First-principles data

Crystal & Space group & Method & Mean atomic volume [A^3/atom] \\
\hline
Ga5P4Sb & I-4m2 & GFN1-xTB (tight binding) & 23.7 \\
ZrP₂O₆F₂ & P-3m1 & SevenNet-0+D3(BJ) (machine-learned potential) & 13.7 \\